Calculated properties

Crystal	Symmetry	Case	Functional	Remark	Result
Y4Au3Zn	P4/mmm	-	DFT (PBEsol)	-	average DOS within approximately ±0.2 eV of the Fermi level 0.656 states/eV per atom; modulus of rigidity (Hill average) 35.06 GPa; E_VRH 92.71 GPa; single-crystal elastic constant C11 123.7 GPa; single-crystal elastic constant C12 70.98 GPa; single-crystal elastic constant C13 66.40 GPa
TaCrW2C3	R3m	external pressure of 3 GPa	DFT (PBEsol)	-	average DOS within approximately ±0.2 eV of the Fermi level 0.539 states/eV per atom
Sr5Ag	P4/mmm	+1% biaxial strain in the (100) plane	hybrid DFT (HSE06)	-	average DOS within approximately ±0.2 eV of the Fermi level 0.960 states/eV per atom; strain energy per atom 1.106 meV per atom; mean biaxial stress (tension positive) 0.319 GPa
V5Ru	P4/mmm	-	DFT (r2SCAN)	-	average DOS within approximately ±0.2 eV of the Fermi level 0.907 states/eV per atom
Au3InSn3Bi	Pmmm	-	DFT (PBEsol)	-	average DOS within approximately ±0.2 eV of the Fermi level 0.429 states/eV per atom
Eu4Sb2O	I4/mmm	+2.4% (001) biaxial strain, out-of-plane dimension fixed	DFT (PBEsol)	doubtful: the average over energy may be far from the value at the Fermi level itself, and can even change the other way	average DOS within approximately ±0.2 eV of the Fermi level 1.117 states/eV per atom
Ti4GaSn	P-6m2	ε_biax = +1% in the (0001) plane	DFT (PBEsol)	-	average DOS within approximately ±0.2 eV of the Fermi level 1.038 states/eV per atom; strain energy per atom 2.258 meV per atom; mean biaxial stress (tension positive) 2.939 GPa
YAgPb	P63/mmc	-	rev-vdW-DF2	-	average DOS within approximately ±0.2 eV of the Fermi level 0.624 states/eV per atom